Calculated properties

1. initially bare Si0.5Ge0.5(100), with buckled dimers (p(2×2)), after adsorbing 1.6 Br per nm², in-plane supercell area: 1.23 nm2: r2SCAN+rVV10 (remark: one random arrangement of the alloy; this method missed its lab check on level shifts) shift of the vacuum level from the unmodified surface (against the potential deep in the slab) 0.34 eV
2. cubic silicon (space group Fd-3m), cleavage fracture on a (111) plane decorated with Ge_Si substitutional defects, Ge coverage 1.95 atoms nm⁻² or 1 per 4 primitive 1×1 cells, no net cell charge, cleavage through a 2.36 Å interlayer gap: DFT (r2SCAN) (remark: on a k-mesh that may miss the band edges) calculated band gap (at a rigid opening of 0.25 Å) 0.78 eV, calculated band gap (at a rigid opening of 0.45 Å) 0.74 eV, calculated band gap (at a rigid opening of 0.6 Å) 0.66 eV, calculated band gap (at a rigid opening of 0.65 Å) 0.63 eV, calculated band gap (at a rigid opening of 0.9 Å) 0.45 eV, calculated band gap (at a rigid opening of 1.4 Å) 0.15 eV
3. 3C-SiC (F-43m) with B on 6.25% of the C sites (3.0×10²¹ cm⁻³), periodic array of neutral dopants, at the undoped r2SCAN lattice, no spin-orbit coupling: DFT (r2SCAN) (remark: the same calculation in HSE06 missed its lab check) calculated change in the band gap on doping (between the host-like band edges) -0.314 eV
4. reaction FeS(g) + e⁻ → Fe⁺(g) + S⁻(g) + e⁻: PBE0-D3(BJ)//ωB97X-D3(BJ) (remark: not checked against measurements; a ground state's spin is unsure) thermochemical threshold energy at 0 K 8.97 eV
5. gas-phase dissociative electron attachment e⁻ + SiHMe(OEt) → SiHMe⁻ + OEt: B2GP-PLYP-D3(BJ)//ωB97X-D3(BJ) (remark: not checked against measurements; a structure keeps a stray imaginary mode) thermochemical threshold energy at 0 K 3.17 eV
6. CsCl-type RuSi(110) slab with one C-for-Si substitution 2.1 Å below its Ru/Si-terminated surface, carbon relaxes away from the ideal site: rev-vdW-DF2 height of C above the clean surface's top atoms -1.25 Å, displacement of C from the lattice site 1.28 Å, distance from C to the nearest Ru 1.98 Å, distance from C to the nearest Si 2.13 Å, Bader charge of C -0.85 e, largest displacement of a host atom 0.48 Å
7. tetragonal (P42/nmc) phase of Hf0.5Zr0.5O2 doped with Eu on 6.25% of cation sites, with 1.56% of the O sites vacant for charge compensation, cell and ions relaxed to zero stress, single Hf15Zr15Eu2O63 SQS cell: hybrid DFT (HSE06) (remark: not checked against measurements; the tetragonal cell is distorted, and is tetragonal only on average) shortest edge of the pseudocubic cell 5.106 Å, middle edge of the pseudocubic cell 5.110 Å, longest edge of the pseudocubic cell 5.190 Å
8. gallium zinc oxide (amorphous, 1 Ga per 5 Zn), Zn atom (neighbours O at 1.90, 1.98 and 2.00 Å; nearest metal Ga at 2.68 Å; 1.94 Å from the defect) at an O vacancy (charge +1; the missing O was bonded to 1 Ga and 3 Zn; nearest metals Ga at 1.5 Å, Zn at 1.9 Å, Zn at 2.2 Å, Zn at 2.3 Å and Zn at 3.4 Å): HSE06 on r2SCAN geometries (remark: not checked against measurements; a learned potential made the glass; the isotropic part lacks core polarization; this form is never the stable one in HSE06) isotropic ⁶⁷Zn hyperfine coupling 151 MHz, principal ⁶⁷Zn hyperfine value (smallest in size) 139 MHz, principal ⁶⁷Zn hyperfine value (middle in size) 142 MHz, principal ⁶⁷Zn hyperfine value (largest in size) 172 MHz
9. incoming F atom adsorbed on Ir(211) with 11.0 O per nm² already on the surface, periodic surface cell of 1.09 square nanometres: rev-vdW-DF2 (remark: this method missed its lab check on clean surfaces; the search may have missed a lower arrangement of the layer) adsorption energy (negative if bound) -3.31 eV, change in adsorption energy from the clean surface (positive if weaker) 0.94 eV
10. removal of one oxygen atom from an isolated SOI2 molecule to leave SI2: B2GP-PLYP-D3(BJ)//ωB97X-D3(BJ) (remark: not checked against measurements) bond dissociation energy at 0 K 3.83 eV
11. Zn in place of one Rh atom 2.2 Å below the stepped Rh(211) surface: r2SCAN+rVV10 on rescaled rev-vdW-DF2 geometries (remark: the same calculation in rev-vdW-DF2 missed its lab check on pure metals; the slab may have a lower magnetic state) substitution energy (Zn taken from solid Zn, Rh returned to solid Rh) -0.85 eV, segregation energy (from the like site 4.5 Å deep, negative if this site is favored) -0.43 eV
12. aqueous-phase scission of the indium–nitrogen bond in In(OH)2(H2O)-NHIn(OH)2(H2O) (a molecular model for InN) by the OH⁻ ion, 3 extra explicit H2O, [etchant] = 1 M, hydrolysis pathway: ωB97M-V/SMD//B3LYP-D4 (remark: this method missed its lab check; includes the metal's uptake of water; the metal may hold too few waters; forms with a further bridge, which can be much lower, were left out) electronic energy of the reactant complex relative to the separated reactants -134.3 kJ/mol, electronic energy of the transition state relative to the separated reactants (In-N breaks) -71.8 kJ/mol, electronic energy of the product complex relative to the separated reactants -136.4 kJ/mol
13. the gas-phase reaction Ni(EtCp)2 + H2 → Ni(EtCp)H + EtCpH: transition-state theory on ωB97M(2)//PBE0-D3(BJ) (remark: not checked against measurements; the saddle lies below the separated products; oxidative addition wasn't searched) log10 of the rate per molecule in s⁻¹ under 100 Pa of the co-reactant (200 °C) -16.1, log10 of the rate per molecule in s⁻¹ under 100 Pa of the co-reactant (300 °C) -12.6, log10 of the rate per molecule in s⁻¹ under 100 Pa of the co-reactant (400 °C) -10.1
14. Si(110) surface covered with SiO2, Si dangling bond (backed by three Si, a centre of the Pb family) with added F near the interface, Si side of interface 2, d = 0.8 Å: DFT (r2SCAN) (remark: one site in one model; the site was built around H, so may be tight; a lower structure may be missing; not checked against measurements) passivation reaction energy (negative if exothermic) exchanging atoms with F2 molecules (Fermi level at mid-gap of Si) -4.66 eV, passivation reaction energy (negative if exothermic) from HF, releasing 1/2 H2 (Fermi level at mid-gap of Si) -1.84 eV
15. OH-covered a-SiO2 with 4.1 OH nm⁻², reaction O-H* + O-ZnMe* → (O)2Zn* + CH4 (later ligand exchange; following O-H* + ZnMe2 → O-ZnMe* + CH4; the grafted Zn is bonded to one O of the surface), 1.45 nm² simulation cell: ωB97M-V//r2SCAN+rVV10 (remark: not checked against measurements; may be largely strain; one patch of a glass that a learned potential made) reaction energy (to the separated products) 0.11 eV, reaction energy (to the adsorbed products, before desorption) -0.05 eV, desorption energy of the gaseous product 0.16 eV
16. H2S adsorbed on bare cubic TaN(100), distorted, coverage 0.65 per nm², intact: r2SCAN+rVV10 (remark: the thin slab distorts; the surface is metastable, as it has a lower form; at best metastable, as a reacted form is lower in r2SCAN+rVV10) net Bader charge on the adsorbate 0.01 e, work function change on adsorption -0.25 eV